Simulation summary

* HCOO adsorbed on Ru(0001) precovered with 9.8 CO per nm², 1.02 nm² cell: rev-vdW-DF2 shortest bond from adsorbate O to surface Ru 2.12 Å, longest O-C bond length within the adsorbate 1.30 Å, C-H bond length within the adsorbate 1.10 Å